First-principles data

crystal & system & method & remark & core-level Ti 2p3/2 binding-energy shift (relative to the substrate's own line) [eV] \\
\hline
pristine (001) facet of C54-type TiSi$_2$ & surface Ti atom (bonded to 7 Si, and to O and C of the adsorbate; level with the adsorbate-free surface's top heavy atom; one of 2 alike) beside intact adsorbed W(CO)6, adsorbed at a surface density of 0.64 × 10¹⁴ per cm² & RPBE ΔSCF on r2SCAN+rVV10 geometries & its lab check passed, but had no case like this; the thin slab distorts; the surface is metastable, as it has a lower form; at best metastable, as a reacted form is lower & 0.63 \\
bare TiN (100) substrate & surface Ti atom (bonded to 5 N, and to N of the adsorbate; level with the adsorbate-free surface's top heavy atom; one of 2 alike) beside the adsorbed product of the step SiMe2(NMe2)2 → SiMe2(NMe2)* + NMe2*, adsorbed at a surface density of 0.86 × 10¹⁴ per cm² & RPBE ΔSCF on r2SCAN+rVV10 geometries & its lab check passed, but had no case like this; the product may have lower forms & 0.21 \\